Simulation summary

formula  space group  system  functional  remark  result
hexagonal CaYPt₄Sn₂  P6̄m2  (112̄0) face, 9.0 Å slab  r2SCAN+SOC  doubtful: it includes the strain energy of another functional's geometry  surface energy γ 1.19 J/m²
HPbOI  Pnma  -  DFT-r2SCAN  -  ΔEf -1.11 eV/atom
1T-VSe₂  -  bismuth-for-selenium substitution, 1 out of 18  DFT (LDA)  doubtful: the cells may differ in a second way, such as a distortion that only some of them made, so their differences needn't come from the stated change  D(E) averaged from about 0.4 eV below to about 0.4 eV above EF 0.720 states/eV per atom; spin polarization near the Fermi level 12.86 %; total spin moment per cell 6.823 μ_B; largest local spin magnetic moment μ_spin 1.089 μ_B
Ti2NbZn  P4/mmm  neutral Zn-on-Ti antisite, 32-atom cell, from the pure elements  DFT-r2SCAN  -  energy of formation 0.19 eV
tetragonal Pb₂FeTaO₆  I4/m  (100) face, 5.6 Å slab  DFT-r2SCAN  not the ground state  valence band maximum below the vacuum level 4.39 eV
LuCu2O4  I41/a  Zn substituting for Cu, 1 in 8  DFT-PBEsol  -  energy of substitution -1.14 eV
tetragonal HfNi₂Cu  I4/mmm  (100) face, 5.6 Å slab  HISS+SOC  -  WF 4.02 eV
6H-BaRuO₃  P6₃/mmc  selenium-for-oxygen substitution (site 2 of 2), 1 out of 18  optB86b-vdW  -  D(E) averaged from about 0.4 eV below to about 0.4 eV above EF 0.720 states/eV per atom